Formula	System	Theory	Remark	Vibrational frequency in the harmonic approximation [cm⁻¹]
α-quartz SiO2(0001), geminal silanol density 9.7 nm⁻²	band of the O-H stretch of hydrogen-bonded OH bonded to Hf and Si (one mode per cell) at the reacting site after the step O-H* + HfCl4 → O-HfCl3* + HCl, lateral cell size 1.4 nm²	rev-vdW-DF2	such values missed their lab check in r2SCAN+rVV10; the product may have lower forms	3106